Computed values

GeBi2Te4, sheet / DFT (PBEsol) (remark: doubtful) / electron affinity 4.83 eV